[rev-vdW-DF2] CuCl* → Cu* + Cl* on θ-CuAl2(001) terminated by Al, Cu-precovered at 5.5 per nm², A = 1.46 nm² (remark: this method puts whole depositions too far uphill; an adsorbed state may be short-lived; the surface itself rearranges; the layer has a lower arrangement that the search missed): reaction energy relative to isolated adsorbed species, without coadsorbate interactions = -0.41 eV
[LAK on r2SCAN geometries] amorphous InGaZnO4 (a-InGaZnO4), O atom (bonded to 2 In and 1 Ga; to 2 In, 1 Ga and 1 Zn without the defect; 2.52 Å from the defect) at an O vacancy with one H 4.1 Å away (charge -1; as H on metal; the missing O was bonded to 2 Ga and 1 Zn; the metals nearest to the vacant site are In at 2.0 Å, In at 2.1 Å, In at 2.4 Å, Ga at 2.8 Å and Ga at 3.5 Å) (remark: such values missed their lab check; a learned potential made the glass; it may ionize in a larger cell; metals trap two of the electrons, and in HSE06 such forms are almost never as stable as charge +1): NQCC C_Q for ¹⁷O = 5.11 MHz
[DD-PBE0 on HSE06 geometries] wurtzite GaN (P63mc), Ta on Ga's site, charge +1, spin 1/2, about Cs symmetry, nucleus: N with 3 Ga at 1.98 Å and 1 Ta at 2.05 Å, 2.05 Å from the atom with the most spin: isotropic part of the nitrogen-14 hyperfine tensor = -3.75 MHz, ¹⁴N anisotropic hyperfine constant b (A∥ = a + 2b) = 1.68 MHz, ¹⁴N NQCC = -0.93 MHz, site spin magnetisation (Voronoi-cell integration) = 0.051 electrons
[PBEsol ΔSCF on r2SCAN+rVV10 geometries] structurally distorted (100)-oriented cubic TaN with a bare surface, Si atom (bonded to H and 3 N, and to N of the surface) of intact adsorbed SiH(NMe2)3, surface coverage 0.65 nm⁻² (remark: not checked against measurements; the thin slab distorts; the surface is metastable, as it has a lower form; the slab is probably too thin, so it may be 0.4 eV off): core-level Si 2p3/2 binding-energy shift (relative to Si bonded to H and 3 N in gaseous SiH(NMe2)3, after adding the adsorbate-free surface's work function) = -0.84 eV
[rev-vdW-DF2] SiBr2CH3 adsorbed on the ScSi (010) face terminated by scandium and silicon (c axis shortest, b axis longest) (remark: some starts fell apart, so it may be short-lived): max. Si-Br bond length (adsorbate) = 2.69 angstrom
[r2SCAN+rVV10] (110) RuAl with 1.0 Br nm⁻² on its terrace, etch step *AlBr2 + *Br → AlBr3(g) (the Al is an adatom, and takes Br from the terrace), cell area 1.00 nm² (remark: not checked against measurements; r2SCAN+rVV10's magnetism here may be an artefact): desorption energy of the gas-phase product from its most stable adsorbed configuration found = 3.17 eV
[r2SCAN+rVV10] MoTe2 (P63/mmc), (0001) surface, 2H polytype, 28.4 Å slab, relaxed in the 1×1 cell, cut between atomic planes 3.52 Å apart, with Te outermost on both sides, for the outermost Te atom: outward displacement from the ideal bulk position = 0.01 angstrom, magnitude of the lateral shift from the unrelaxed bulk position = 0.00 angstrom, Bader charge = -0.32 e, shortest tellurium-molybdenum distance = 2.722 angstrom
[binary-encounter-Bethe (BEB) theory on G0W0 levels//ωB97X-D3(BJ)] gaseous InH3(PH3), name: trihydrido(phosphine)indium (remark: not checked against measurements): rate coefficient for ionization by electron impact (Maxwell–Boltzmann distribution, k_BT_e = 2 eV) = 4e-16 m³/s, rate coefficient for ionization by electron impact (Maxwell–Boltzmann distribution, k_BT_e = 3 eV) = 3e-15 m³/s, rate coefficient for ionization by electron impact (Maxwell–Boltzmann distribution, k_BT_e = 5 eV) = 1.8e-14 m³/s, rate coefficient for ionization by electron impact (Maxwell–Boltzmann distribution, k_BT_e = 10 eV) = 8.5e-14 m³/s
[DD-PBE0 on HSE06 geometries] hexagonal La2O3 (P-3m1), (Sr_La–H_i) defect complex, charge -1, spin 1/2, about Cs symmetry, nucleus: La with 7 O at 2.32 to 2.81 Å, 4.76 Å from the atom with the most spin (remark: this charge is never the stable one; the isotropic part lacks core polarization): ¹³⁹La Fermi contact hyperfine coupling = 23.3 MHz, b(¹³⁹La) (A∥ = a_iso + 2b) = 3.56 MHz
[r2SCAN+rVV10] a single Pd adatom on Mg(0001): shortest distance to an Mg atom at the most stable adsorption site = 2.46 angstrom, adatom height at the lowest-energy site, relative to the outermost atom of the clean surface = 1.48 angstrom, adatom spin moment magnitude (Hirshfeld) at the preferred adsorption site = 0.00 Bohr magnetons
[RPBE on r2SCAN+rVV10 geometries] parallel-plate capacitor of wurtzite-type Al0.67Sc0.33N(0001) with both Pt(111) plates grounded, 8 cation planes thick, ordered alloy with zigzag chains of the rarer cation, fcc Pt strained to fit the film, abrupt single-domain model, with Sc in place of all the outermost cations at its top interface (remark: not checked against measurements; such voltages were far off in lab checks, mostly with the wrong sign): top-minus-bottom electron barrier asymmetry at D = 0, expressed as a voltage = 0.58 V
[DD-PBE0 on HSE06 geometries] HfZrO4 (Pc), N on O's site next to Ta on Hf's site, polar orthorhombic phase, Hf and Zr in alternate (001) planes, charge +1, spin 1/2, on the O site with 2 Hf and 1 Zr at a mean 2.11 Å, about C1 symmetry, nucleus: Zr with 6 O at 2.03 to 2.26 Å and 1 N at 2.28 Å, 2.28 Å from the atom with the most spin (remark: not checked against measurements; this charge is never the stable one): C_Q(⁹¹Zr) = -24.2 MHz
[HISS] an N vacancy near the interface of Si3N4 on Si(001), 0.3 Å into the amorphous Si3N4 from interface 1 (remark: one site in one model; a nearby site is lower; a lower state of another sort isn't counted; the carrier is trapped on other atoms nearby; the defect moves or rebonds away from this site; the same calculation in HSE06 missed its lab check): +1/0 trap level above the silicon valence band edge = 0.10 eV
[DD-r2SCAN] C (Fd-3m), Sc on C's site, net spin 0 μB at charge +1 and 1 μB at charge 0 (remark: the spin is unsure; may be a broken-symmetry spin state; from an extrapolated curve; such barriers missed their lab check, and real ones can be far lower): height of the crossing point above the initial-state minimum in the configuration coordinate diagram, hole capture at q = 0 = 1.66 eV
[r²SCAN] amorphous phase of In-Ga-Zn-O with 2:1:3 cation stoichiometry, Zn atom (bonded to 4 O at 1.86 to 2.06 Å), pristine structure from quench run 6 (remark: such values missed their lab check; a learned potential made the glass): ⁶⁷Zn quadrupolar coupling constant C_Q = -21.8 MHz, quadrupolar asymmetry = 0.35
[PBEsol on r2SCAN geometries] added cobalt atom in amorphous SiOₓ at x = 1.75, q = +3 e, Fermi level in mid-gap, arithmetic mean over the global-minimum sites of the cells (remark: not checked against measurements; the glass is a bond-switching model; charge or spin leaves the guest in some cells): solution energy with respect to elemental bulk Co = 9.32 eV, E_sol vs. isolated Co atom = 3.50 eV
[r²SCAN] amorphous GaZnO_x (Ga/Zn = 1/2), O atom (bonded to 3 Zn; 3.87 Å from the defect) at interstitial H (charge -1; as H on metal; nearest metals Zn at 1.6 Å, Zn at 1.7 Å, Zn at 2.0 Å, Zn at 2.7 Å and Zn at 3.4 Å) (remark: such values missed their lab check; a learned potential made the glass; usually not the lowest form at this charge): NQCC C_Q for ¹⁷O = 4.95 MHz, quadrupolar asymmetry = 0.27
[ωB97M-V/SMD//B3LYP-D4] wet-etch step in which aqueous F⁻ breaks the Sc-O bond of the Sc2O3 cluster model Sc(OH)2(H2O)-OSc(OH)2(H2O), plus 3 explicit H2O, etchant conc. 1 M, route beginning with attachment of the incoming group to the metal (remark: this method missed its lab check; includes the metal's uptake of water; the metal may hold too few waters; forms with a further bridge, which can be much lower, were left out): electronic complexation energy (reactant complex minus separated reactants) = -159.2 kJ/mol, E_el(TS1, Sc-F formation) − E_el(separated reactants) = -135.4 kJ/mol, electronic energy of TS2 (Sc-O bond cleavage and H transfer) relative to the separated reactants = -130.4 kJ/mol
[binary-encounter-Bethe (BEB) theory on G0W0 levels//ωB97X-D3(BJ)] gaseous MoOCl, name: chlorooxomolybdenum (remark: not checked against measurements): total electron ionization cross section at 70 eV = 10.0 Å², total electron ionization cross section at 100 eV = 9.81 Å², total electron ionization cross section at 200 eV = 7.89 Å², total electron ionization cross section at 500 eV = 4.69 Å², total electron ionization cross section at 1000 eV = 2.86 Å²
[HISS] β-Ga2O3, (Ca_Ga–V_Ga) defect complex, on Ga bonded to 4 O at 1.84 Å on average and Ga bonded to 6 O at 2.00 Å on average, magnetization 1 μB per cell at charge -1 and 0 μB per cell at charge -2 (remark: one charge is never the lowest (negative U); such barriers missed their lab check, and real ones can be far lower): classical barrier for electron capture at charge state -1 (configuration-coordinate diagram) = 0.03 eV, Marcus electron-capture barrier, q = -1 = 0.02 eV
[HISS] diamond cubic Si (Fd-3m), In on Si's site next to interstitial Ni, net spin 1 μB at charge 0 and 0 μB at charge -1, in a metastable form at charge 0: offset ΔQ of the potential energy curve minima for charge states 0 and -1 = 6.56 amu^½ Å, maximum atomic displacement between charge states 0 and -1 = 0.79 angstrom
[r²SCAN] MoSi2 (I4/mmm), free-standing (110) nanofilm (thickness 2.94 nm), 13 layers of atoms, upper face decorated with ordered nitrogen adatoms (5.6 nm⁻²), J ∥ [1-1-1], T = 300 K, decomposed by projected weight in spheres around the atoms: proportion of the total ballistic conductance G_bal on the Mo and Si atoms of plane 6 from the top = 4.2 %, proportion of the total ballistic conductance G_bal on the Mo and Si atoms of plane 7 from the top = 4.4 %, proportion of the total ballistic conductance G_bal on the Mo and Si atoms of plane 8 from the top = 4.4 %, proportion of the total ballistic conductance G_bal on the Mo and Si atoms of plane 9 from the top = 4.8 %, proportion of the total ballistic conductance G_bal on the Mo and Si atoms of plane 10 from the top = 5.1 %, proportion of the total ballistic conductance G_bal on the Mo and Si atoms of plane 11 from the top = 5.5 %
[r2SCAN+rVV10 on rescaled r2SCAN geometries] NNb2 (P-31m), C_i defect, another low-energy configuration, substitutional C on the N sublattice with the ejected N left off-lattice, C with 6 Nb and 1 N neighbors and 0.14 Å from the closest N site of the perfect crystal (remark: not checked against measurements; the lowest interstitial has a host atom off its site, which may take a high barrier to reach): energy above the r2SCAN most stable configuration, 6-fold Nb-coordinated C with host N shifted from its lattice positions, ZPE not included = 0.05 eV
[HSE06 on r2SCAN geometries] amorphous In-Ga-Zn oxide (In:Ga:Zn = 1:4:1), O atom (bonded to 1 In and 2 Ga at 1.87 to 2.13 Å), defect-free, quenched sample 5 (remark: such values missed their lab check; a learned potential made the glass): NQCC C_Q for ¹⁷O = 6.03 MHz
[RPBE on r2SCAN geometries] RuTi (Pm-3m), Li on Ru's site, rich limits set by the pure elements or spontaneous vacancies, ignoring other compounds (remark: not checked against measurements): solution energy of Li under Ru-rich conditions, relative to bulk Li = 1.78 eV, solution energy of Li under Ti-rich conditions, relative to bulk Li = 0.29 eV
[r²SCAN] GaN (P63mc) with In on 2.78% of the Ga sites (1.2×10²¹ cm⁻³), periodic array of neutral dopants, at the undoped r2SCAN lattice (remark: not checked against measurements): mean lattice strain Δa/a on cell relaxation = 0.298 %, c-axis strain ε_c for an unconstrained cell = 0.283 %, stress-free strain perpendicular to c = 0.306 %, linear lattice strain per unit dopant concentration = 2.44 Å^3, theoretical bandgap shift caused solely by the dopants' lattice strain = -0.059 eV
[r²SCAN] ZrO2:(Ba,Ta) in the polar Pca2₁ phase, on 3.12% and 6.25% of cation sites respectively, zero external stress, single Zr29Ta2BaO64 SQS cell, concerted ferroelectric switching via tetragonal geometry (remark: not checked against measurements): energy barrier for polarization reversal = 44.4 meV per formula unit, relative energy of the reversed state (initial state = 0, dopants not redistributed) = -6.2 meV per formula unit, ferroelectric polarization P_s along c, half of the total reversal 2P_s = 51.1 μC/cm²
[transition-state theory on HSE06-D3(BJ)//r2SCAN+rVV10] clean (0001)-oriented α-Al2O3 slab, etch step NF3(g) → F (on 1 Al) + NF2 (on 1 O), with the surface's O-Al and O-Al formed (NF3 breaking its N-F bond), cell area 1.37 nm² (remark: not checked against measurements; a lower path may exist; this method's largest rise lies between other states): log10 of the reaction rate per free site (s⁻¹) from the gas at 1 Torr and 25 °C = 3.9, log10 of the reaction rate per free site (s⁻¹) from the gas at 1 Torr and 250 °C = 3.2, log10 of the reaction rate per free site (s⁻¹) from the gas at 1 Torr and 600 °C = 3.0, lg(k/s⁻¹) at 25 °C, reactant already adsorbed = 6.8, lg(k/s⁻¹) at 250 °C, reactant already adsorbed = 9.6, lg(k/s⁻¹) at 600 °C, reactant already adsorbed = 11.1
[HSE06 ΔSCF on r2SCAN+rVV10 geometries] hydroxylated monoclinic ZrO2(-111), with 4.5 bridging OH per nm², surface Zr atom (bonded to 6 O, and to N of the adsorbate; 1.1 Å below the adsorbate-free surface's top heavy atom) beside intact adsorbed Zr(NMe2)4, coverage 0.75 per nm² (remark: its lab check passed, but had no case like this; its calibration, in a metal, may not carry over; a bond of the surface opens; less sure for a transition metal in a compound): Zr 3d5/2 binding energy (referenced to the vacuum level of the adsorbate-free surface, calibrated to one measured line) = 186.40 eV
[r²SCAN] AlOs (Pm-3m), lanthanum diffusion via vacancies, Al-site substitutional–vacancy pair, vacancy also on the Al site (remark: not checked against measurements; an upper bound; activation energies built on it missed their lab check): migration energy for three-dimensional diffusion = 5.04 eV, energy of the highest solute–vacancy exchange transition state above the lowest-energy solute–vacancy pair = 2.63 eV
[harmonic transition-state theory on r2SCAN+rVV10//rev-vdW-DF2] reaction Rh(EtCp)(cod)* + O* → Rh(cyclo[CH2CH2CHCHCH2CHCHCH])(EtCp)* + OH* on Rh(100), cod: 1,5-cyclooctadiene (remark: the same calculation in rev-vdW-DF2 missed its lab check on barriers; an adsorbed state has a lower form, perhaps behind a barrier; a lower path, on which other bonds change too, may exist): log10 of the forward rate constant in site⁻¹ s⁻¹ at 200 °C and unit coverages = -2.2, log10 of the forward rate constant in site⁻¹ s⁻¹ at 300 °C and unit coverages = 0.4, log10 of the forward rate constant in site⁻¹ s⁻¹ at 400 °C and unit coverages = 2.3
[r²SCAN] amorphous phase of In-Ga-Zn-O with 2:3:1 cation stoichiometry, O atom (bonded to 1 In and 2 Ga at 1.82 to 2.11 Å), pristine structure from quench run 4 (remark: such values missed their lab check; a learned potential made the glass): NQCC C_Q for ¹⁷O = 4.58 MHz, quadrupolar asymmetry = 0.29